DFT results

Q: What does r²SCAN give for the (11-20) surface of Ba3Cr2S6 [R-3c] (ending in 2 Ba over 2 S)?
A: The outward shift δz of outer Ba atoms with respect to mid-slab is -0.23 Å.

Q: What does r2SCAN+U give for MgV3O7 (100) [Pnma] (terminated by Mg over 2 O, O and 2 V)?
A: The E_surf is 0.7 J/m2.

Task: estimate the r²SCAN result for the (310) surface of Mg2NiIr5B2 [P4/mbm] (ending in Mg over Mg and B).
Answer: work function Φ 4.8 eV

Task: estimate the HSE06 result for Sc2S3 (103) [Fddd] (terminated by Sc2S3 over Sc2S3, from the bulk band edges).
Answer: ionization energy 6.1 eV

Q: What does r2SCAN with HSE06 band edges give for a F dopant on an O site in double perovskite Sr2YTaO6 (4e site, x = 0.18, y = 0.02, z = 0.27, in the growth limit that most favours the defect) (remark: further charges may be stable)?
A: The formation energy in the +1 charge state with the Fermi level at the valence band maximum is -3.50 eV and the formation energy in the 0 charge state with the Fermi level at the valence band maximum is 1.42 eV.

Q: What does r2SCAN with HSE06 band edges give for an O self-interstitial in low-temperature La2WO6 (in the growth limit that most favours this defect) (remark: further charges may be stable)?
A: The energy of defect formation with the Fermi level at the gap centre is 1.84 eV.

Q: What does r²SCAN give for the random-alloy phase of ZnSi0.75Ge0.25P2 [I-42d]?
A: The mean atomic volume is 19 Å³/atom.

Task: estimate the r²SCAN result for triclinic Chevrel phase EuMo6S8 (010) (terminated by half a layer of Eu over S).
Answer: work function Φ 4.6 eV

Task: estimate the r2SCAN with HSE06 band edges result for H in an interstitial position in β-MgSO4.
Answer: charge-state transition level (+/-) referenced to the VBM 4.90 eV and charge-state transition level (+/-) under the CBM 2.94 eV

Q: What does r2SCAN+rVV10 with HSE06 band edges give for N on Se's site in Zr2SeS3 [C2/m] (in the growth that favours it most)?
A: The formation energy in the 0 charge state with the Fermi level at the valence band maximum is 1.76 eV and the formation energy in the -1 charge state with the Fermi level at the valence band maximum is 1.77 eV.

Task: estimate the PBE0 result for the Si–H complex (Si_Al–H_i) in theta-Al2O3 (remark: at or just beyond a band edge in HSE06).
Answer: charge-state transition level (0/2-) referenced to the VBM 7.12 eV and charge-state transition level (0/2-) under the CBM 0.20 eV

Task: estimate the HSE06 result for the F–Ti complex (F_C–Ti_Si) in 4H-SiC (remark: shallow levels aren't counted).
Answer: most positive stable charge state 3 e and minimum stable defect charge q -1 e

Q: What does r²SCAN give for Y4Co2InGe4 (100) [C2/m] (terminated by In over Ge)?
A: The work function Φ is 4.2 eV.

Q: What does PBE0 give for the Si–vacancy complex (Si_Y–v_Y) in cubic Y2O3 [Ia-3] (remark: the host may rearrange around Si_Y–v_Y(+1))?
A: The binding energy for Si_Y^{+} + v_Y^{0} -> (Si_Y-v_Y)^{+} (positive = bound) is 1.37 eV.

Task: estimate the r2SCAN+rVV10 result for the (001) surface of beta-GeS2 [P21/c] (ending in 3 S over 2 S).
Answer: E_surf 0.1 J/m2

Q: What does r²SCAN give for the random-alloy phase of Sr4Ir0.25Rh0.75O6 [R-3c]?
A: The mean nearest-neighbour Ir–O distance is 2.00 Å and the mean nearest-neighbour Rh–O distance is 2.07 Å.

Task: estimate the r2SCAN with HSE06 band edges result for a F dopant on an O site in O3-NaRhO2 [R-3m].
Answer: FWHM at 300 K of the luminescence from hole capture by a centre of charge 0 0.39 eV

Task: estimate the r²SCAN result for the As–Te complex (As_Ga–Te_As) in GaAs.
Answer: charge-state transition level (+/0) referenced to the VBM 1.04 eV

Task: estimate the r²SCAN result for a neutral missing In atom in BaAg5In [Pnma] (In-rich) (remark: ends as Ag on In's site beside a vacancy of Ag).
Answer: formation energy before relaxation 1.67 eV and total moment difference (final − initial) 0.0 μ_B

Q: What does HSE06 give for SrCu2SiS4 (001) [I-42m] (terminated by half a layer of Cu over 2 S, from the bulk band edges)?
A: The conduction band minimum below the vacuum level is 3.1 eV.

Task: estimate the r2SCAN+rVV10 with HSE06 band edges result for a missing Se atom in Ge3SeS2 [P2_1/m] (in the growth limit that most favours this defect).
Answer: formation energy in the +2 charge state with the Fermi level at the valence band maximum 1.72 eV, formation energy in the +1 charge state with the Fermi level at the valence band maximum 1.59 eV and formation energy in the 0 charge state with the Fermi level at the valence band maximum 1.46 eV

Task: estimate the r²SCAN result for the (113) surface of Cu2ZnSiSe2S2 [Fmm2] (ending in Se over Si, from the bulk band edges).
Answer: ionization energy 5.1 eV

Task: estimate the r²SCAN result for the (001) surface of Gd5Ir2 [C2/c] (ending in GdIr over Gd).
Answer: E_surf 1.2 J/m2

Task: estimate the HSE06 result for a missing Ca atom in orthorhombic Ca2Si (4c position, (x, y, z) = (0.02, 0.25, 0.18)).
Answer: charge-state transition level (0/-) referenced to the VBM 0.01 eV, charge-state transition level (0/-) under the CBM 0.70 eV, charge-state transition level (-/2-) referenced to the VBM 0.04 eV and charge-state transition level (-/2-) under the CBM 0.67 eV